* amorphous SiO$_2$ surface at a coverage of 4.1 OH per nm², C atom (in a molecule with no bond to the surface; bonded to 3 H and N; one of 6 alike) of intact adsorbed SiH(NMe2)3, coverage 0.69 per nm²: PBEsol ΔSCF on r2SCAN+rVV10 geometries (remark: its lab check passed, but had no case like this; one small patch, and a learned potential made the glass; the surface is metastable, as it has a lower form) core-level C 1s binding energy (from the vacuum level of the adsorbate-free surface, calibrated to one measured line) 291.00 eV